Calculated properties

Within PBEsol ΔSCF on r2SCAN+rVV10 geometries, a surface Co atom (bonded to 9 Co, and to N and F of the adsorbate; 0.3 Å above the adsorbate-free surface's top heavy atom) beside reacted NF3 (split into N (on Co) and 3 × F (on Co)) on Co(0001) (clean surface) (surface coverage 1.19 nm⁻²) (remark: its lab check passed, but had no case like this; its calibration, in a metal, may not carry over; other products may be lower; about the mean of a spin-split line) is found to have an E_B(Co 2p3/2) (E_F = 0, calibrated to one experimental line) of 778.16 eV.
A surface Co atom (bonded to 7 Si, and to Cl of the adsorbate; 0.5 Å below the adsorbate-free surface's top heavy atom) beside adsorbed atomic Cl on bare CoSi2(111), ending in a Si-Co-Si trilayer (coverage 0.91 per nm²) was studied in r2SCAN ΔSCF on r2SCAN+rVV10 geometries (remark: its lab check passed, but had no case like this; its calibration, in a metal, may not carry over), where its E_B(Co 2p3/2) (E_F = 0, calibrated to one experimental line) equals 778.22 eV.